Formula & System & Functional & Remark & Result \\
\hline
bare W(110) surface & reaction [C5H7O2]* + Ru(tmm)(CO)3 → [C5H7O2]Ru(tmm)(CO)2* + CO (Ru(tmm)(CO)3 = tricarbonyl(trimethylenemethane)ruthenium) at a full inhibitor layer of acetylacetone (enol) (bound by Hacac → C5H7O2* + ½ H2; 2.7 per nm²), 10 Pa gas pressure, 1.48 nm² cell & transition-state theory on optB88-vdW//r²SCAN+rVV10 & not checked against measurements; a higher saddle may lie on the way; from a constrained structure, not a true saddle; the top may be a constrained point on the way into the layer; with estimated vibrations & lg(k/s⁻¹) for the reaction starting from the adsorbed state, 250 °C -14.2 \\
a-HfO$_2$ (F coverage: 6.7 nm⁻²) & reaction MoO2Cl2 → MoO2Cl* + Cl*, 10 Pa gas pressure, 1.19 nm² cell & transition-state theory on rev-vdW-DF2//r²SCAN+rVV10 & this method missed its lab check on sticking probabilities; includes a rearrangement of the surface; one patch of a glass that a learned potential made; the slab has a lower form; with estimated vibrations & lg(k/s⁻¹) for the reaction starting from the adsorbed state, 250 °C 0.4 \\
model native oxide of W: a-WO$_3$, 4.1 OH nm⁻² & reaction MoCl5 → MoCl4* + Cl* at a full inhibitor layer of butylphosphonic acid (bound by BuPO3H2 + OH* → PC4H10O3* + H2O; 1.4 per nm²), 10 Pa gas pressure, 1.46 nm² cell & transition-state theory on r²SCAN+rVV10 & not checked against measurements; from a constrained structure, not a true saddle; one patch of a glass that a learned potential made; the top may be a constrained point on the way into the layer; with estimated vibrations & lg(k/s⁻¹) for the reaction starting from the adsorbed state, 400 °C 8.5 \\
bare Cu(111) surface & reaction Si(NCO)4 → Si(NCO)3* + NCO* at a full inhibitor layer of aniline (bound by aniline → C6H6N* + ½ H2; 5.4 per nm²), 10 Pa gas pressure, 1.48 nm² cell & transition-state theory on optB88-vdW//r²SCAN+rVV10 & not checked against measurements; a surface atom is drawn up, over an unknown barrier; from a constrained structure, not a true saddle; its electronic state is in doubt; with estimated vibrations & lg(k/s⁻¹) for the reaction starting from the adsorbed state, 250 °C -18.2 \\
beta-Si$_3$N$_4$ (0001) with 6.0 OH and 6.0 NH groups per nm² & reaction O-H* + Ru(EtCp)(dmpd) → O-Ru(dmpd)* + EtCpH (Ru(EtCp)(dmpd) = (2,4-dimethylpentadienyl)(ethylcyclopentadienyl)ruthenium), 10 Pa gas pressure, 1.50 nm² cell & transition-state theory on optB88-vdW//r²SCAN+rVV10 & r2SCAN+rVV10 missed its lab check on sticking probabilities; the slab has a lower form & lg(k/s⁻¹) for the reaction starting from the adsorbed state, 250 °C -1.6 \\
amorphous Al2O3 with 7.2 OH per nm² & reaction O-[C4H12NSi]* + WF6 → O-WF5* + [C4H12NSi]F at a full inhibitor layer of bis(dimethylamino)dimethylsilane (bound by SiMe2(NMe2)2 + H* → SiC4H12N* + C2H7N; 1.8 per nm²), 1.11 nm² cell, gas at 10 Pa & transition-state theory on HSE06-D3(BJ)//r²SCAN+rVV10 & not checked against measurements; an unconfirmed saddle; one patch of a glass that a learned potential made; the slab has a lower form; with estimated vibrations & lg(k/s⁻¹) for the reaction starting from the adsorbed state, 400 °C 0.4 \\
bare Ru(0001) surface & reaction [C5H8N]* + Hf(NMe2)4 → NMe2* + [C5H8N]Hf(NMe2)3* (Hf(NMe2)4 = tetrakis(dimethylamido)hafnium) at a full inhibitor layer of pentanenitrile (bound by BuCN → C5H8N* + ½ H2; 2.5 per nm²), 10 Pa gas pressure, 1.57 nm² cell & transition-state theory on optB88-vdW//r²SCAN+rVV10 & not checked against measurements; a structure isn't fully relaxed; from a constrained structure, not a true saddle; with estimated vibrations & lg(k/s⁻¹) for the reaction starting from the adsorbed state, 250 °C -11.0 \\
amorphous MoO3 with 4.1 OH per nm² (a model of molybdenum's native oxide) & reaction Ru(EtCp)(NC4H4) → C11H12NRu* + H* (by C-H scission; Ru(EtCp)(NC4H4) = (ethylcyclopentadienyl)(pyrrolyl)ruthenium), 1.46 nm² cell, gas at 10 Pa & transition-state theory on optB88-vdW//r²SCAN+rVV10 & r2SCAN+rVV10 missed its lab check on sticking probabilities; an upper limit; from a constrained structure, not a true saddle; its electronic state is in doubt; one patch of a glass that a learned potential made; with estimated vibrations & lg(k/s⁻¹) for the reaction starting from the adsorbed state, 250 °C -11.8 \\
(0001)-oriented hexagonal La$_2$O$_3$ with a hydroxyl-terminated surface carrying 10.0 OH sites per nm² & reaction Ru(tmm)(CO)3 → Ru(tmm)(CO)2* + CO (Ru(tmm)(CO)3 = tricarbonyl(trimethylenemethane)ruthenium) at a full inhibitor layer of butanethiol (bound by BuSH + OH* → C4H9S* + H2O; 5.8 per nm²), less one molecule per cell,, 10 Pa gas pressure, 1.20 nm² cell & transition-state theory on ωB97M-V//r²SCAN+rVV10 & not checked against measurements; from a constrained structure, not a true saddle; the slab has a lower form; the surface has many forms, and lower ones may exist; with estimated vibrations & lg(k/s⁻¹) for the reaction starting from the adsorbed state, 250 °C -25.9 \\
a-SiO$_2$ (4.1 OH/nm²) & reaction O-[C10H23Si]* + Hf(NMe2)4 → O-Hf(NMe2)3* + [C10H23Si]NMe2 (Hf(NMe2)4 = tetrakis(dimethylamido)hafnium) at a full inhibitor layer of (dimethylamino)dimethyl(octyl)silane (bound by SiMe2(nOct)(NMe2) + H* → SiC10H23* + C2H7N; 2.8 per nm²), less one molecule per cell,, 10 Pa gas pressure, 1.45 nm² cell & transition-state theory on optB88-vdW//r²SCAN+rVV10 & not checked against measurements; a higher saddle may lie on the way; an unconfirmed saddle; one patch of a glass that a learned potential made; the reference layer relaxed to a lower form; the slab has a lower form; with estimated vibrations & lg(k/s⁻¹) for the reaction starting from the adsorbed state, 250 °C -15.8 \\
TiN(100) (clean surface) & reaction [C7H8N]* + Ru(tmm)(CO)3 → [C7H8N]Ru(tmm)(CO)2* + CO (Ru(tmm)(CO)3 = tricarbonyl(trimethylenemethane)ruthenium) at a full inhibitor layer of p-toluidine (bound by toluidine → C7H8N* + ½ H2; 5.6 per nm²), less one molecule per cell,, 10 Pa gas pressure, 1.78 nm² cell & transition-state theory on optB88-vdW//r²SCAN+rVV10 & not checked against measurements; from a constrained structure, not a true saddle; its electronic state is in doubt; with estimated vibrations & lg(k/s⁻¹) for the reaction starting from the adsorbed state, 250 °C -77.8 \\
Si(100)-(2×1), with one H on each dimer atom, carrying the product of Si-H* + Ru(tmm)(CO)3 → Si-Ru(CO)3(tmm·H)* & reaction Ru(CO)3(tmm·H)* + H2 → Ru(CO)2(tmm·H)(H2)* + CO, 10 Pa gas pressure, 1.18 nm² cell & transition-state theory on rev-vdW-DF2//r²SCAN+rVV10 & not checked against measurements; from a constrained structure, not a true saddle; the precursor's own reaction is doubtful; with estimated vibrations & lg(k/s⁻¹) for the reaction starting from the adsorbed state, 250 °C -2.8 \\
bare Mo(110) surface & reaction [C4H9S]* + Mo(MeCp)(CO)2(NO) → [C4H9S]Mo(MeCp)(CO)(NO)* + CO (Mo(MeCp)(CO)2(NO) = dicarbonyl(methylcyclopentadienyl)(nitrosyl)molybdenum) at a full inhibitor layer of butanethiol (bound by BuSH → C4H9S* + ½ H2; 5.9 per nm²), less one molecule per cell,, 10 Pa gas pressure, 1.54 nm² cell & transition-state theory on optB88-vdW//r²SCAN+rVV10 & not checked against measurements; from a constrained structure, not a true saddle; the top may be a constrained point on the way into the layer; with estimated vibrations & lg(k/s⁻¹) for the reaction starting from the adsorbed state, 250 °C -9.8 \\
bare Co(0001) surface & reaction Hf(OiPr)4 → Hf(OiPr)3* + OiPr* (Hf(OiPr)4 = tetraisopropoxohafnium), 10 Pa gas pressure, 1.47 nm² cell & transition-state theory on optB88-vdW//r²SCAN+rVV10 & r2SCAN+rVV10 missed its lab check on sticking probabilities & lg(k/s⁻¹) for the reaction starting from the adsorbed state, 250 °C 8.5 \\
H-covered Si$_{0.5}$Ge$_{0.5}$(100)-(2×1) in which both atoms of every dimer carry one H each & reaction Si-H* + MoO2Cl2 → Si-Cl* + MoHO2Cl, 10 Pa gas pressure, 1.22 nm² cell & transition-state theory on optB88-vdW//r²SCAN+rVV10 & r2SCAN+rVV10 missed its lab check on sticking probabilities; one random arrangement of the alloy; with estimated vibrations & lg(k/s⁻¹) for the reaction starting from the adsorbed state, 250 °C 3.6 \\
fully H-covered 4H-SiC(0001) with one adatom on each top Si site & reaction Si-H* + Mo(PhEt)2 → Si-Mo(PhEt)(PhEt·H)* (Mo(PhEt)2 = bis(ethylbenzene)molybdenum), 10 Pa gas pressure, 0.98 nm² cell & transition-state theory on rev-vdW-DF2//r²SCAN+rVV10 & this method missed its lab check on sticking probabilities; a higher saddle may lie on the way; a lower path may exist; crowded by its periodic images; on the hexagonally stacked one of this polytype's two terraces; other bonds change too; with estimated vibrations & lg(k/s⁻¹) for the reaction starting from the adsorbed state, 250 °C -16.5 \\